Calculated properties

With PBEsol, we obtain for RhCuAl2 (P4/mmm) ((001) biaxial strain, ε = +2%) a volume per atom of 13 Å³/atom. Calculations on Al2NP (Pmc21) with PBE+D4 (remark: without LO-TO splitting) yield a highest Γ-point phonon frequency of 668 cm⁻¹.